First-principles data

* bond scission in SiClCH3* to give CH3* and SiCl* on ZrSi2(021) with Si termination (axis convention c < a < b): harmonic transition-state theory on r2SCAN+rVV10//rev-vdW-DF2 (remark: the same calculation in rev-vdW-DF2 missed its lab check on barriers) log10 of the forward rate coefficient in s⁻¹ at 200 °C -2.8, log10 of the forward rate coefficient in s⁻¹ at 300 °C -0.1, log10 of the forward rate coefficient in s⁻¹ at 400 °C 1.8, 300 °C reverse rate constant per site at unit coverages, log10(k/s⁻¹) -5.4
* CuPt$_{7}$ [Fm-3m], r2SCAN structure: DFT (PBEsol) average Fermi velocity 5.28 ×10⁵ m/s
* CuAl$_{2}$ (copper dialuminide) [I4/mcm], helium interstitial migration: r2SCAN meta-GGA (remark: not checked against measurements) classical energy barrier to three-dimensional migration (no ZPE) 1.18 eV, ZPE-corrected migration barrier for 3D diffusion 1.16 eV
* SiHBr adsorbate on the silicon-terminated (112) face of tetragonal-phase MoSi$_{2}$: r2SCAN+rVV10//rev-vdW-DF2 (remark: the same calculation in rev-vdW-DF2 missed its lab check) formation energy (gas-phase references: SiH$_{4}$, HBr, H$_{2}$) -1.63 eV
* dissociation of adsorbed SiHCH3 into SiCH3* and H* on Si-terminated Mo3Si(110): rev-vdW-DF2 r(Si···H) of the scissile bond in the transition structure 2.45 angstrom, TS imaginary mode frequency with a frozen slab (absolute value) 402 cm⁻¹, net QTAIM charge on the adsorbate in the transition state -0.26 e, zero-point energy contribution to the forward activation barrier -0.07 eV
* gaseous AlCl3(thf), name: trichloro(tetrahydrofuran)aluminium: ωB97M-V//ωB97X-D3(BJ) (remark: the ion is at best metastable) Al 3s AO contribution to the excess-electron MO (fragmented anion) 37 %, Al 3p AO contribution to the excess-electron MO (fragmented anion) 32 %, Cl 3p AO contribution to the excess-electron MO (fragmented anion) 24 %, proportion of the fragmented anion's extra-electron orbital not accounted for by shells occupied in the isolated atoms 6 %, RMS radius of the excess-electron orbital in the fragmented anion 2.0 angstrom
* hydroxylated α-Al2O3(0001), with 15.3 bridging OH per nm², band of the O-H stretch of OH bonded to two Al (the higher in wavenumber of 2 such; 7 modes per cell), 1.4 nm² cell: rev-vdW-DF2 (remark: not checked against measurements) IR intensity per cell from the dynamic dipole normal to the surface 76 km/mol
* B2 on Rh(211): rev-vdW-DF2 sum of net atomic Bader charges over the adsorbate 0.26 e, work function shift on adsorption at 1 adsorbate per 1.07 nm² 0.10 eV, harmonic ν$_{max}$ of the adsorbate 578 cm⁻¹
* Al$_{7}$BN$_{8}$ [Cm], chlorine in an interstitial position, an ordered alloy, with the pure elements as reservoirs: HSE06 hybrid DFT (remark: a lower state may be missing; not checked against measurements) charge-state -1 formation energy (E$_{F}$ at the VB maximum) 6.25 eV
* an O vacancy with 2 N in place of 2 O beside it near the interface of amorphous Al2O3 on amorphous InGaZn4O7, 0.1 Å into the amorphous Al2O3 from interface 1: HSE06 hybrid DFT (remark: one site in one model; one charge is only metastable; the defect moves or rebonds away from this site; includes a wider rearrangement of the stack; this method missed its lab check) ε(+2/+1) − E$_{VBM}$, a-InGaZn$_{4}$O$_{7}$ 2.56 eV
* Cu2O(100) with 5.6 bridging OH per nm² (a model of copper's native oxide), reaction Ru(tmm)(CO)3 → Ru(tmm)(CO)2* + CO (Ru(tmm)(CO)3 = tricarbonyl(trimethylenemethane)ruthenium) at a full inhibitor layer of acetic acid (bound by AcOH + OH* → C2H3O2* + H2O; 5.6 per nm²), 1.43 nm² cell, gas at 10 Pa: transition-state theory on r2SCAN+rVV10 (remark: not checked against measurements; a surface atom is drawn up, over an unknown barrier; from a constrained structure, not a true saddle; its electronic state is in doubt; with estimated vibrations) log10 of the frequency factor for reaction of the adsorbed molecule in s⁻¹ at 250 °C 12.4, log10(k/s⁻¹) from the adsorbed state at 250 °C -24.4
* Sn-substituted perovskite SrTiO$_{3}$ (1 Sn on Ti sites per 8 formula units), stress-free: DFT (PBEsol) (remark: not checked against measurements) energy of formation from the perovskites, 0.875 SrTiO$_{3}$ + 0.125 SrSnO$_{3}$ 20.5 meV per formula unit
* FE Hf$_{0.5}$Zr$_{0.5}$O$_{2}$(111) (Pca2_1) between (111)-oriented rhodium plates with no voltage across them, 6 cation planes thick, ordered alloy, fcc Rh strained to fit the film, abrupt single-domain model, polarization counted from cubic fluorite, polarized from bottom to top, with one O vacancy just above cation plane 1 from the bottom (by its place in the cubic fluorite), on a site that is fourfold in the bulk, one per 45 Å², neutral cell: LDA on r2SCAN+rVV10 geometries (remark: not checked against measurements) ΔE$_{vac}$ (ref. O$_{2}$, 0 K, uncorrected) 4.24 eV
* O vacancy near the SiO$_{2}$/4H-SiC(11-20) interface, 3.1 Å into the amorphous SiO2 from interface 1, at a site bonded to 2 Si, Fermi level at the VBM of 4H-SiC, against O2 molecules: r2SCAN meta-GGA (remark: one site in one model; not checked against measurements) defect formation energy in charge state 0 5.22 eV
* Al2O3 on cation-terminated In0.5Ga0.5As(001), As atom (bonded to 2 Ga at 2.43 to 2.52 Å and 2 In at 2.64 to 2.66 Å; 4.0 Å from the defect's centre; 4.9 Å into the In0.5Ga0.5As from the interface) at an As vacancy (charge +1; 4.8 Å into the In0.5Ga0.5As from the interface) in a stack: PBEsol ΔSCF on HSE06 geometries (remark: atoms' shifts narrowly missed their lab check; one small model of the interface; the alloy is an ordered stand-in) change in the same atom's As 3d binding energy on introducing the defect 0.36 eV, initial-state As 3d binding energy shift relative to the same atom in the defect-free structure 0.40 eV, final-state (screening) contribution to the As 3d binding energy shift relative to the same atom in the defect-free structure -0.04 eV
* gaseous SbFCl, name: chlorofluoroantimony: r2SCAN-D4//ωB97X-D3(BJ) (remark: not checked against measurements) vertical ionization energy 8.56 eV, adiabatic ionisation potential (AIP) 8.49 eV, EA_vert 1.31 eV